First-principles data

PET-OMat-S (machine-learned potential) predicts that Al₄AsSb₃ (P-43m) has a Hill-averaged shear modulus GH of 30.35 GPa, a modulus of elasticity (Hill average) of 76.16 GPa, a C11 of 79.56 GPa, a C12 of 37.85 GPa and a C44 of 39.03 GPa.
LDA gives Nb2CoNi (Pmmm) an average DOS within approximately ±0.2 eV of the Fermi level of 1.071 states/eV per atom and a Fermi-surface average of vF of 3.663 10⁵ m/s.
r²SCAN+D3(BJ) gives W₂NbTaSe₈ (P-6m2) a volume of 21.3 A^3/atom.
PET-MAD-S 1.6 (machine-learned potential) gives GeTa₂C₂Sn (P3m1) a C44 of 45.37 GPa.
PBEsol predicts that GaIn₃N₄ (Cm) ((100) in-plane biaxial strain of -1.2%) has an a-axis lattice constant of 12.72 Å, a unit-cell parameter b of 3.401 Å, a c-axis lattice parameter of 5.908 Å, a mass density of 6.884 g/cm³, a mean distance to the closest neighbouring atom of 2.039 Å and a minimum first-shell coordination distance d_min of Ga of 1.960 Å.
PBE predicts that NbTiHf₂O₈ (P2/m) has a formation energy from the elements of -3.14 eV/atom.
optB88-vdW predicts that Si₃Ge₂ (R-3m) has a formation energy from the elements of 0.61 eV/atom.
r²SCAN+D3(BJ) gives Sb4Se3Te3 (Pmn21) (+1% biaxial strain in the (010) plane) a theoretical minimum direct energy gap of 0.583 eV.